With PET-MAD (a learned potential), we obtain for a Σ3(111) copper grain boundary modeled in a 3-fold supercell with an interstitial sulfur impurity at site 3 an E_seg per defect of -0.0903 eV, a grain boundary excess energy of -0.0657 J/m^2 and an excess volume of 1.47 angstrom.
With PET-MAD (a learned potential), we obtain for a Σ11(113) grain boundary in Cu with a vacancy at the loose site in a 2-fold supercell an E_seg per defect of 0.0953 eV, a grain boundary excess energy of 1.32 J/m^2 and an excess volume of 0.603 angstrom.
Calculations on a Σ3(112) grain boundary in Mo with its roomy atom taken out, in a 2-fold cell with LDA (VASP, on a learned potential's structure) yield an E_seg per defect of -0.336 eV.
Calculations on the Cu Σ3(112) GB with two C interstitials (sites 1 and 2) with DFT-r2SCAN yield an E_seg per defect of -0.197 eV, a grain boundary excess energy of 0.275 J/m^2 and an excess volume of 0.642 angstrom.
Calculations on a (11-22) grain boundary in Ru with S in hole 1 and its tight atom taken out with LDA (VASP, on a learned potential's structure) yield an E_seg per defect of -1.62 eV and a grain boundary excess energy of 0.772 J/m^2.
Calculations on a (10-13) grain boundary in Ru with O in hole 1 and O for its roomy atom with PET-MAD (a learned potential) yield an E_seg per defect of -1.15 eV, a grain boundary excess energy of -1.04 J/m^2 and an excess volume of 0.894 angstrom.
Calculations on the Ru (10-11) GB with C at both interstitial site 3 and the small-volume substitutional site with PET-MAD (a learned potential) yield an E_seg per defect of -0.535 eV, a grain boundary excess energy of -0.901 J/m^2 and an excess volume of 1.01 angstrom.
Calculations on a Σ11(113) GB in Co with substitutional P at the compressed site with PET-OMATPES (a learned potential) yield an E_seg per defect of -0.457 eV, a grain boundary excess energy of -0.134 J/m^2 and an excess volume of 0.962 angstrom.